First-principles data

Compound; Space group; Case; Method; Result
Al2GeO4; Ama2, no. 40; -; r²SCAN; bulk modulus 61 GPa
Ge2LaRu; P21/m, no. 11; (010) surface; r²SCAN; surface energy 1.19 J/m²